In$_{2}$Al$_{2}$PAs$_{3}$ (P$\bar{4}$m2)
functional: PBEsol+D4
lowest optical-branch frequency at the BZ center (negative for an imaginary mode): 53.74 cm⁻¹